Simulation summary

NiPt2Pd3Ge3 (Pm, No. 6), substitutional silicon impurity at the platinum site (4-fold site), substitution level 1/8 by r²SCAN -> substitution energy 2.28 eV
germanium(IV) selenide (I-42d, No. 122), substitutional indium impurity at the germanium site, substitution level 1/16 by GGA-PBEsol -> substitution energy 0.34 eV
K3NO3 (I4cm, No. 108), substitutional chlorine impurity at the oxygen site (6-fold site), substitution level 1/12 by MS-B86bl -> substitution energy -1.38 eV
Al2CuHf (P4/mmm, No. 123), substitutional vanadium impurity at the hafnium site, substitution level 1/8 by GGA-PBEsol -> substitution energy 0.80 eV
MgTa2O6 (P42/mnm), Ge substituting for Mg, 1 in 4 by HSE -> substitution energy 5.23 eV
GaIn5P5As (Cm, No. 8), substitutional selenium impurity at the phosphorus site (site 5 of 5), substitution level 1/15 by HSE (remark: doubtful) -> substitution energy 0.52 eV
Zr2HfSrN4 (R3m, No. 160), substitutional lead impurity at the zirconium site (site 2 of 2), substitution level 1/8 by PET-OMat-S (machine-learned potential) -> substitution energy 6.64 eV
AlZn8Mg3 (R3m, No. 160), substitutional tin impurity at the aluminum site, substitution level 1/4 by SevenNet-l3i5 (machine-learned potential) -> substitution energy 0.11 eV
ZnAl2O4 spinel (Fd-3m), Co substituting for Zn, 1 in 4 by GGA-PBEsol -> substitution energy 2.12 eV
Al5CuTi (R3m, No. 160), substitutional vanadium impurity at the titanium site, substitution level 1/4 by HSE -> substitution energy 0.25 eV
Cu2ZrCa (P4/mmm, No. 123), substitutional tantalum impurity at the zirconium site, substitution level 1/8 by BEEF-vdW (remark: doubtful: it includes the strain energy of another functional's geometry) -> substitution energy 1.10 eV
Al3CuIr2Hf3 (P31m, No. 157), substitutional indium impurity at the iridium site, substitution level 1/6 by PET-MAD-S 1.6 (machine-learned potential) -> substitution energy 2.61 eV
Ti2Si3C5 (Imm2, No. 44), substitutional nitrogen impurity at the carbon site (next to 4 Si), substitution level 1/25 by r²SCAN -> substitution energy -1.48 eV
ZnCu (R-3m, No. 166), substitutional hafnium impurity at the zinc site, +1.5% biaxial strain in the (111) plane, 1/16 doping by GGA-PBEsol -> substitution energy 0.62 eV
ZnNiAs (F-43m, No. 216), substitutional indium impurity at the zinc site, substitution level 1/8 by MACE-MPA-0 (machine-learned potential) -> substitution energy 0.47 eV
Sr2Ca2Au (C2/m), Ba substituting for Sr, 1 in 12 by GGA-PBEsol (remark: doubtful: the cells may differ in a second way, such as a distortion that only some of them made, so their differences needn't come from the stated change) -> substitution energy 0.06 eV
Au2Pd9Cr (P4/mmm, No. 123), substitutional indium impurity at the gold site, substitution level 1/4 by MS-B86bl (remark: not the ground state; doubtful: it includes the strain energy of another functional's geometry) -> substitution energy -1.53 eV
orthorhombic lanthanum copper oxide, substitutional tellurium impurity at the copper site, substitution level 1/4 by r²SCAN -> substitution energy 3.00 eV
SrMg2AuGa (I4mm), Zn substituting for Mg, 1 in 10 by PET-OMAD-S (machine-learned potential) -> substitution energy 0.14 eV
AlMoNbC (P6_3mc, No. 186), substitutional chromium impurity at the molybdenum site, substitution level 1/8 by HSE -> substitution energy 1.44 eV
HfPd2In (P4/mmm), Mg substituting for In, under +1.6% of biaxial strain in the (001) plane (on the ordered crystal's own axes), 1 in 8 by MACE-MPA-0 (machine-learned potential) -> substitution energy -0.23 eV
D022 tantalum trialuminide (I4/mmm, No. 139), substitutional lead impurity at the tantalum site, substitution level 1/9 by LDA (remark: doubtful: it includes the strain energy of another functional's geometry) -> substitution energy 4.39 eV
Cd2YSbO6 (R3, No. 146), substitutional molybdenum impurity at the antimony site, substitution level 1/4 by HSE (remark: doubtful: it includes the strain energy of another functional's geometry) -> substitution energy -0.74 eV
Sr2HfSnO6 (P21/c), Nb substituting for Hf, 1 in 4 by r2SCAN+rVV10 -> substitution energy 3.47 eV